Computed values

Q: What does DFT-r2SCAN give for Ni₃Cu₃Sn₂ [No. 160]?
A: The density of states within about 0.2 eV of the Fermi energy is 0.434 states/eV per atom.

Q: What does WC give for D019 Ti3Ga [P63/mmc] (remark: doubtful)?
A: The density of states within about 0.2 eV of the Fermi energy is 0.775 states/eV per atom.

Q: What does DFT-r2SCAN give for Mg5In [P-62m] (+0.8% biaxial strain in the (0001) plane) (remark: doubtful)?
A: The density of states within about 0.2 eV of the Fermi energy is 0.414 states/eV per atom.

Task: estimate the DFT-PBE result for Ti₃Te₄ [No. 12] (biaxial ε∥ = +1%, (001) plane).
Answer: density of states within about 0.2 eV of the Fermi energy 0.982 states/eV per atom, energy relative to the unstrained structure 1.694 meV/atom and average in-plane stress (σxx + σyy)/2 (tensile > 0) 1.086 GPa

Q: What does SCAN give for BaNiSTe [No. 25] (remark: doubtful: the average over energy may be far from the value at the Fermi level itself, and can even change the other way)?
A: The density of states within about 0.2 eV of the Fermi energy is 0.534 states/eV per atom.

Task: estimate the GFN1-xTB (tight binding) result for PbGe₉ [No. 44] (uniaxial [100] strain of -4.5%, laterally clamped).
Answer: density of states within about 0.2 eV of the Fermi energy 0.081 states/eV per atom, energy relative to the unstrained structure 17.88 meV/atom and uniaxial stress σ (positive in tension) -5.082 GPa

Q: What does DFT (LDA) give for Ga₂PSb [No. 123] (at the lattice parameters of In₂PSb)?
A: The density of states within about 0.2 eV of the Fermi energy is 0.655 states/eV per atom and the ⟨vF⟩ is 7.366 10⁵ m/s.

Task: estimate the DFT-PBEsol result for NbCrN₂ [No. 187].
Answer: density of states within about 0.2 eV of the Fermi energy 0.666 states/eV per atom, ⟨vF⟩ 2.296 10⁵ m/s, spin polarization ratio near the Fermi energy 40.59 % and maximum local spin moment 0.540 μ_B

Q: What does DFT-PBE give for NbAl₂ [No. 139] (external pressure of 9 GPa)?
A: The density of states within about 0.2 eV of the Fermi energy is 0.652 states/eV per atom and the ⟨vF⟩ is 4.813 10⁵ m/s.

Q: What does optB88-vdW give for Rb₃Sr [No. 221]?
A: The density of states within about 0.2 eV of the Fermi energy is 1.057 states/eV per atom and the ⟨vF⟩ is 4.604 10⁵ m/s.

Q: What does PBE+D3 give for In₂NAs [No. 156] (biaxial ε∥ = -0.5%, (0001) plane)?
A: The density of states within about 0.2 eV of the Fermi energy is 0.207 states/eV per atom, the energy relative to the unstrained structure is 0.484 meV/atom and the average in-plane stress (σxx + σyy)/2 (tensile > 0) is -0.631 GPa.

Q: What does SCAN give for Hf2S [P63/mmc]?
A: The density of states within about 0.2 eV of the Fermi energy is 0.379 states/eV per atom.